Calculated properties

Y2NiZn2 [C2/m, #12] by DFT (r2SCAN) → N(EF) 0.70 per eV per atom
La4MgSn12 [Im-3m, #229] by DFT (r2SCAN) → N(EF) 0.45 per eV per atom
Sc3Ni2Al [Fd-3m] by DFT (r2SCAN) → N(EF) 0.69 per eV per atom
V2RhPt3 [Pmm2, #25] by DFT (r2SCAN) → N(EF) 0.68 per eV per atom
Au3Sb [Pm-3m] by DFT (r2SCAN) → N(EF) 0.31 per eV per atom
CsCl-type InTe by r²SCAN+rVV10 → N(EF) 0.58 per eV per atom
W2MoMn5B2 [P4/mbm, #127] by DFT (r2SCAN) → N(EF) 0.58 per eV per atom
Sr2IrAgC [P4/mmm, #123] by DFT (r2SCAN) → N(EF) 0.34 per eV per atom
Mn6FePt [P4/mmm, #123] by DFT (r2SCAN) → N(EF) 0.53 per eV per atom
V2Si [Pnma, #62] by DFT (r2SCAN) → N(EF) 0.25 per eV per atom
La3CuAg2 [P4/mmm] by DFT (r2SCAN) → N(EF) 0.77 per eV per atom
Ba2Ir2In [C2/c] by DFT (r2SCAN) → N(EF) 0.47 per eV per atom
Ba3Pd7Pt2 [R-3m, #166] by DFT (r2SCAN) → N(EF) 0.67 per eV per atom
Mg2CoIn [Cmcm, #63] by DFT (r2SCAN) → N(EF) 0.43 per eV per atom
Ni3ZnGa3 [Ia-3d, #230] by DFT (r2SCAN) → N(EF) 0.33 per eV per atom
WMo2Fe [Cmmm, #65] by DFT (r2SCAN) → N(EF) 0.51 per eV per atom
NiPtBi6 [C2/m, #12] by r²SCAN+rVV10 → N(EF) 0.55 per eV per atom
MgNiCoO4 [Imma] by r²SCAN+U → N(EF) 0.070 per eV per atom
Y8Te3Se3S [R-3m] by r²SCAN+rVV10 → N(EF) 0.33 per eV per atom
FeIr5 [Amm2, #38] by DFT (r2SCAN) → N(EF) 0.92 per eV per atom
ScMn6Sn4Ge2 [Amm2, #38] by DFT (r2SCAN) → N(EF) 0.42 per eV per atom
RbK2Cu2Cl6 [C2/m, #12] by r²SCAN+U+rVV10 → N(EF) 0.42 per eV per atom
Rh2FeAl [Fm-3m, #225] by DFT (r2SCAN) → N(EF) 0.95 per eV per atom
La12Co6Zn [Im-3, #204] by DFT (r2SCAN) → N(EF) 0.85 per eV per atom
VRhAl5 [P4/mmm, #123] by DFT (r2SCAN) → N(EF) 0.38 per eV per atom
Ta2Ga3 [C2/m] by DFT (r2SCAN) → N(EF) 0.38 per eV per atom
La4YMg2 [R-3m, #166] by DFT (r2SCAN) → N(EF) 1.11 per eV per atom
Pa2AmO6 [P-3m1, #164] by DFT (r2SCAN) → N(EF) 0.50 per eV per atom
YFe3Al9 [C2/m] by DFT (r2SCAN) → N(EF) 0.33 per eV per atom
Ni2Rh2AsP [P4mm, #99] by DFT (r2SCAN) → N(EF) 0.13 per eV per atom
Pa2F9 [I-43m] by DFT (r2SCAN) → N(EF) 0.65 per eV per atom
Ca6GaAl [I4/mmm, #139] by DFT (r2SCAN) → N(EF) 0.79 per eV per atom